crystal  space group  theory  average electron effective mass [m_e]
Tl₃Nd₂DySe₆  No. 12  r2SCAN+rVV10  0.78
Ra₂HfSe₄  No. 139  r2SCAN+rVV10  0.25
BaSr2RhO6  P21/c  r2SCAN  6.60
Pb4HgBr8  C2/m  r2SCAN+rVV10  0.69
C2H8NCl  P21/m  r2SCAN+rVV10  0.87
Lu4O4Se3  Amm2  r2SCAN  0.20
Mg₂SnSiAs₄  No. 82  r2SCAN+rVV10  0.24
potassium hexahydridoplatinate(IV)  No. 225  r2SCAN  0.58